Simulation summary

According to LAK on r2SCAN geometries, an O atom (bonded to 1 In, 1 Ga and 1 Zn; 3.75 Å from the defect) at interstitial H (charge -1; as H on metal; nearest metals Ga at 1.7 Å, Zn at 1.7 Å, Zn at 3.4 Å, In at 3.6 Å and Zn at 3.6 Å) in low-density non-crystalline InGaZnO4 (mass density 4.75 g/cm³) (remark: such values missed their lab check; a learned potential made the glass; usually not the lowest form at this charge) has a quadrupole coupling C_Q of ¹⁷O of 4.50 MHz.